Mg5Ni3O8 [R-3m, No. 166], (01-12) surface plane, top layer Mg2Ni2O4, then Mg3NiO4, from the bulk band edges / r2SCAN+U / ionization potential 5.2 eV
Zr3TiO8 [I-42m], (001) surface, ending in 2 O over 2 Zr, from the bulk band edges / DFT (r2SCAN) / ionization potential 8.0 eV
Sn4(C2O4)(PO4)2 [P21/c, No. 14], (011) surface plane, top layer O, then SnO, P and SnO, from the bulk band edges / hybrid DFT (HSE06) / ionization potential 7.0 eV
NiWO4 [P2/c], (010) surface, ending in 2 O over Ni, from the bulk band edges / r2SCAN+U / ionization potential 6.9 eV
CaPdPt2O6 [Cmmm, No. 65], (001) surface plane, top layer a half layer of Pt2O2, then CaPdO4, from the bulk band edges / hybrid DFT (HSE06) / ionization potential 6.3 eV
ordered Sn0.5Si0.5F3 [Fm-3m, No. 225], (100) surface plane, top layer F, then SnSiF4, from the bulk band edges / DFT (r2SCAN) / ionization potential 8.4 eV
Ba3Zn3(TeO6)(PO4)2 [P321, No. 150], (10-10) surface plane, top layer O, then Ba, from the bulk band edges / hybrid DFT (HSE06) / ionization potential 6.6 eV
Hf2(CN2)N2 [P-3m1, No. 164], (01-11) surface plane, top layer N, then N and Hf2C, from the bulk band edges / DFT (r2SCAN) / ionization potential 5.8 eV
Ba2Ag(PO4)2 [C2/m, No. 12], (20-1) surface plane, top layer Ba, then O, from the bulk band edges / hybrid DFT (HSE06) / ionization potential 5.4 eV
CsI4 [P21/c, No. 14], (100) surface plane, top layer a half layer of I, then a half layer of I and I, from the bulk band edges / hybrid DFT (HSE06) / ionization potential 6.5 eV
chalcopyrite ZnSnN2, (110) surface plane, top layer ZnSnN2, then ZnSnN2, from the bulk band edges / hybrid DFT (HSE06) / ionization potential 6.1 eV
WO3 [P212121], (100) surface, ending in W over O, from the bulk band edges / DFT (r2SCAN) / ionization potential 8.7 eV
BaSi6N8 [Imm2, No. 44], (110) surface plane, top layer a half layer of Ba, then N, from the bulk band edges / hybrid DFT (HSE06) / ionization potential 4.6 eV
cubic Rb2KFeF6, (111) surface plane, top layer a half layer of K, then Rb, from the bulk band edges / hybrid DFT (HSE06) / ionization potential 6.2 eV
CoC2O4·2H2O [C2/c], (20-1) surface, ending in CoC2O4 over 2 H, from the bulk band edges / hybrid DFT (HSE06) / ionization potential 6.5 eV
PrP3O9 [C2221, No. 20], (110) surface plane, top layer PrO, then 2 O, from the bulk band edges / hybrid DFT (HSE06) (remark: 4f levels left out) / ionization potential 7.7 eV
Gd2MoO6 [C2/c, No. 15], (010) surface plane, top layer 2 O, then 2 O, 2 O and 3 Gd, from the bulk band edges / DFT (r2SCAN) / ionization potential 6.9 eV
Ba2ZnSe3 [Pnma, No. 62], (101) surface plane, top layer a half layer of Zn, then 2 Se, from the bulk band edges / r2SCAN+rVV10 / ionization potential 5.3 eV
C22H18CuN10O14S4 [P-1, No. 2], (10-1) surface plane, top layer 2 H (out of OH2), then S, C, O (out of OH2) and C, from the bulk band edges / hybrid DFT (HSE06) / ionization potential 6.1 eV
CuAu-ordered GaAs0.5P0.5, (100) surface plane, top layer GaP, then GaAs, from the bulk band edges / DFT (r2SCAN) / ionization potential 5.3 eV
Pd2OCl2 [I41/amd, No. 141], (001) surface plane, top layer a half layer of Pd, then Cl, from the bulk band edges / DFT (r2SCAN) / ionization potential 7.1 eV
ordered ZnTe0.125Se0.875 [F-43m, No. 216], (110) surface plane, top layer Zn4Se4, then Zn4TeSe3, from the bulk band edges / DFT (r2SCAN) / ionization potential 5.8 eV
ordered Sr0.8Ca0.2O [I4/m, No. 87], (001) surface plane, top layer Sr4CaO5, then Sr4CaO5, from the bulk band edges / DFT (r2SCAN) / ionization potential 4.0 eV
La3ONSe2 [C2/m, No. 12], (001) surface plane, top layer Se, then La, from the bulk band edges / hybrid DFT (HSE06) / ionization potential 5.9 eV
C40 CrSi2, (10-10) surface plane, top layer Cr, then 2 Si, from the bulk band edges / DFT (r2SCAN) / ionization potential 3.8 eV
ZnSnF6 [R-3, No. 148], (10-14) surface plane, top layer a half layer of F, then a half layer of F and ZnSnF2, from the bulk band edges / DFT (r2SCAN) / ionization potential 10.7 eV
SiH [P-3m1, No. 164], (0001) surface plane, top layer H, then Si, from the bulk band edges / r2SCAN+rVV10 / ionization potential 5.3 eV
cubic double perovskite Ba2YBiO6, (110) surface plane, top layer a half layer of O, then a half layer of O and Ba2YBiO2, from the bulk band edges / hybrid DFT (HSE06) / ionization potential 7.0 eV
C20H31N8O11V3Zn2 [P1], (010) surface, ending in half a plane of H over N, from the bulk band edges / r2SCAN+rVV10 / ionization potential 6.2 eV
Zn2Ge3O8 [P4332], (100) surface, ending in half a plane of Zn over Ge3O8, 2 Zn, Ge3O8, 2 Zn, Ge3O8 and 2 Zn, from the bulk band edges / hybrid DFT (HSE06) / ionization potential 8.8 eV
CoSbS [P213], (110) surface, ending in CoSbS over Co, from the bulk band edges / DFT (r2SCAN) / ionization potential 5.5 eV
Cu2BeSiTe4 [I-42m, No. 121], (101) surface plane, top layer a half layer of Be, then Te, from the bulk band edges / hybrid DFT (HSE06) / ionization potential 5.2 eV